* amorphous In-Zn-O with In:Zn = 5:1, In atom (bonded to 6 O at 2.17 to 2.49 Å), defect-free, quenched sample 3: HSE06 on r²SCAN geometries (remark: such values missed their lab check, which had only other elements; a learned potential made the glass) quadrupole coupling constant C_Q of ¹¹⁵In 216 MHz
* amorphous In-Ga-O with In:Ga = 2:1, In atom (neighbours O at 2.20, 2.22, 2.29, 2.31 and 2.38 Å; H at 1.90 Å; nearest metal Ga at 3.31 Å; 1.9 Å from the defect) at an O vacancy holding one H (charge +1; as H on metal; the missing O was bonded to 4 In; nearest metals In at 2.2 Å, In at 2.2 Å, In at 2.4 Å, In at 2.6 Å and In at 3.6 Å): HSE06 on r²SCAN geometries (remark: such values missed their lab check, which had only other elements; a learned potential made the glass) quadrupole coupling constant C_Q of ¹¹⁵In -74 MHz, EFG tensor asymmetry 0.86
* amorphous In-Zn-O with In:Zn = 2:1, In atom (with a share of the trapped electrons; neighbours O at 2.11, 2.13 and 2.25 Å; nearest metal In at 2.80 Å; 1.73 Å from the defect) at an O vacancy (charge 0; the missing O was bonded to 3 In; nearest metals In at 1.7 Å, In at 2.3 Å, In at 2.5 Å, In at 3.0 Å and In at 3.2 Å): LAK on r²SCAN geometries (remark: such values missed their lab check, which had only other elements; a learned potential made the glass; the structure isn't a minimum in HSE06) quadrupole coupling constant C_Q of ¹¹⁵In -286 MHz, EFG tensor asymmetry 0.68
* amorphous In-Ga-O with In:Ga = 1:1, In atom (bonded to 6 O; to 5 O without the defect; 3.65 Å from the defect) at interstitial H (charge +1; as a hydroxyl; nearest metals Ga at 2.3 Å, Ga at 2.5 Å, In at 2.7 Å, In at 2.8 Å and Ga at 3.3 Å): r2SCAN (remark: such values missed their lab check, which had only other elements; a learned potential made the glass; includes a lasting rearrangement of the glass) quadrupole coupling constant C_Q of ¹¹⁵In -291 MHz, EFG tensor asymmetry 0.19
* amorphous mixed oxide of indium, gallium and zinc in the atomic proportions 3:2:1, In atom (bonded to 5 O at 2.04 to 2.24 Å), defect-free, quenched sample 6: r2SCAN (remark: such values missed their lab check, which had only other elements; a learned potential made the glass) quadrupole coupling constant C_Q of ¹¹⁵In -280 MHz, EFG tensor asymmetry 0.50
* amorphous mixed oxide of indium, gallium and zinc in the atomic proportions 3:1:1, In atom (bonded to 6 O; 3.75 Å from the defect) at an O vacancy holding one H (charge +1; as H on metal; the missing O was bonded to 2 In and 2 Zn; nearest metals Zn at 1.9 Å, Zn at 1.9 Å, In at 2.1 Å, In at 2.5 Å and Zn at 3.7 Å): HSE06 on r²SCAN geometries (remark: such values missed their lab check, which had only other elements; a learned potential made the glass; the sign means little, as η is near 1) quadrupole coupling constant C_Q of ¹¹⁵In 109 MHz
* amorphous In2O3 (a-In2O3), In atom (bonded to 6 O; 3.94 Å from the defect) at an O vacancy holding two H (charge +2; as one H on metal and a hydroxyl; the missing O was bonded to 4 In; nearest metals In at 2.1 Å, In at 2.1 Å, In at 2.4 Å, In at 2.6 Å and In at 3.5 Å): LAK on r²SCAN geometries (remark: such values missed their lab check, which had only other elements; a learned potential made the glass) quadrupole coupling constant C_Q of ¹¹⁵In -118 MHz
* amorphous In-Ga-Zn oxide (In:Ga:Zn = 2:1:2), In atom (bonded to 6 O; 3.06 Å from the defect) at interstitial H (charge -1; as a hydroxyl; nearest metals Zn at 2.5 Å, In at 2.8 Å, In at 3.0 Å, In at 3.1 Å and Zn at 3.2 Å): LAK on r²SCAN geometries (remark: such values missed their lab check, which had only other elements; a learned potential made the glass; metals trap two of the electrons, and in HSE06 such forms are almost never as stable as charge +1) quadrupole coupling constant C_Q of ¹¹⁵In 194 MHz
* amorphous In-Zn-O with In:Zn = 1:2, In atom (bonded to 5 O; to 6 O without the defect; 3.57 Å from the defect) at interstitial H (charge -1; as H on metal; nearest metals Zn at 1.6 Å, Zn at 1.7 Å, Zn at 3.2 Å, Zn at 3.2 Å and Zn at 3.2 Å): LAK on r²SCAN geometries (remark: such values missed their lab check, which had only other elements; a learned potential made the glass; usually not the lowest form at this charge; the sign means little, as η is near 1) quadrupole coupling constant C_Q of ¹¹⁵In -213 MHz
* amorphous In-Ga-O with In:Ga = 1:2, In atom (bonded to 5 O at 2.07 to 2.40 Å), defect-free, quenched sample 7: HSE06 on r²SCAN geometries (remark: such values missed their lab check, which had only other elements; a learned potential made the glass) quadrupole coupling constant C_Q of ¹¹⁵In -339 MHz
* amorphous In-Zn oxide (In:Zn = 1:1), In atom (bonded to 6 O; to 5 O without the defect; 3.77 Å from the defect) at an O vacancy (charge +2; the missing O was bonded to 3 In and 1 Zn; nearest metals In at 2.0 Å, Zn at 2.2 Å, In at 2.4 Å, In at 2.5 Å and In at 3.5 Å): HSE06 on r²SCAN geometries (remark: such values missed their lab check, which had only other elements; a learned potential made the glass) quadrupole coupling constant C_Q of ¹¹⁵In 204 MHz
* amorphous mixed oxide of indium, gallium and zinc in the atomic proportions 4:1:1, In atom (bonded to 6 O; 3.90 Å from the defect) at an O vacancy holding one H (charge -1; as H on metal; the missing O was bonded to 1 In and 2 Ga; nearest metals Ga at 1.6 Å, In at 1.7 Å, Ga at 2.1 Å, In at 3.5 Å and In at 3.6 Å): LAK on r²SCAN geometries (remark: such values missed their lab check, which had only other elements; a learned potential made the glass; it may ionize in a larger cell; metals trap two of the electrons, and in HSE06 such forms are almost never as stable as charge +1) quadrupole coupling constant C_Q of ¹¹⁵In -212 MHz